{"formula": "Sn2PbCdS4", "sg": "Cmmm", "xc": "DFT (PBEsol)", "remark": "without LO-TO splitting", "highest zone-center phonon frequency [cm-1]": 242}
{"formula": "rhombohedral Sn3GeSe4", "sg": "#160", "xc": "DFT (PBEsol)", "bulk modulus [GPa]": 47}
{"formula": "hexagonal ZnCdSSe", "sg": "#186", "xc": "WC", "remark": "doubtful: it includes the strain energy of another functional's geometry", "formation energy [eV/atom]": -0.66}
{"formula": "In5As2Sb3", "sg": "R-3m", "xc": "r2SCAN meta-GGA", "formation energy [eV/atom]": -0.08}